DFT results

[r2SCAN meta-GGA] RuAl [Pm-3m], Sb on Ru's site, rich limits set by the pure elements or spontaneous vacancies, ignoring other compounds (remark: not checked against measurements; may not be converged with the cell's size): solution energy of Sb under Ru-rich conditions, relative to bulk Sb = 1.48 eV, solution energy of Sb under Al-rich conditions, relative to bulk Sb = 0.06 eV